gaseous FeBr(CO)3, name: bromotricarbonyliron by G0W0@ωB97X-D3(BJ)//ωB97X-D3(BJ) (remark: not checked against measurements; a ground state's spin is unsure) -> binding energy of occupied level 19 (counted from the highest, with levels of like energy grouped) 20.0 eV, binding energy of occupied level 20 (counted from the highest, with levels of like energy grouped) 22.8 eV, binding energy of occupied level 21 (counted from the highest, with levels of like energy grouped) 35.8 eV
gaseous Hf(EtCp)(NMe2)3, name: tris(dimethylamido)(ethylcyclopentadienyl)hafnium by G0W0@ωB97X-D3(BJ)//ωB97X-D3(BJ) (remark: not checked against measurements) -> binding energy of occupied level 19 (counted from the highest, with levels of like energy grouped) 17.6 eV, binding energy of occupied level 20 (counted from the highest, with levels of like energy grouped) 18.0 eV, binding energy of occupied level 21 (counted from the highest, with levels of like energy grouped) 19.4 eV, binding energy of occupied level 22 (counted from the highest, with levels of like energy grouped) 20.3 eV, binding energy of occupied level 23 (counted from the highest, with levels of like energy grouped) 22.3 eV, binding energy of occupied level 24 (counted from the highest, with levels of like energy grouped) 24.5 eV
gaseous SnCl2(OtBu), name: (tert-butoxo)dichlorotin by G0W0@ωB97X-D3(BJ)//ωB97X-D3(BJ) (remark: not checked against measurements) -> binding energy of occupied level 19 (counted from the highest, with levels of like energy grouped) 16.6 eV, binding energy of occupied level 20 (counted from the highest, with levels of like energy grouped) 18.9 eV, binding energy of occupied level 21 (counted from the highest, with levels of like energy grouped) 22.8 eV, binding energy of occupied level 22 (counted from the highest, with levels of like energy grouped) 24.6 eV, binding energy of occupied level 23 (counted from the highest, with levels of like energy grouped) 25.0 eV, binding energy of occupied level 24 (counted from the highest, with levels of like energy grouped) 25.0 eV
gaseous HfCl2(NEtMe), name: dichloro(ethylmethylamido)hafnium by G0W0@ωB97X-D3(BJ)//ωB97X-D3(BJ) (remark: not checked against measurements) -> binding energy of occupied level 19 (counted from the highest, with levels of like energy grouped) 24.5 eV, binding energy of occupied level 20 (counted from the highest, with levels of like energy grouped) 27.8 eV
gaseous MnCp(CO)(NH3), name: ammine(carbonyl)(cyclopentadienyl)manganese by G0W0@ωB97X-D3(BJ)//ωB97X-D3(BJ) (remark: not checked against measurements; a ground state's spin is unsure) -> binding energy of occupied level 19 (counted from the highest, with levels of like energy grouped) 17.2 eV, binding energy of occupied level 20 (counted from the highest, with levels of like energy grouped) 17.7 eV, binding energy of occupied level 21 (counted from the highest, with levels of like energy grouped) 18.0 eV, binding energy of occupied level 22 (counted from the highest, with levels of like energy grouped) 22.1 eV, binding energy of occupied level 23 (counted from the highest, with levels of like energy grouped) 26.5 eV, binding energy of occupied level 24 (counted from the highest, with levels of like energy grouped) 29.2 eV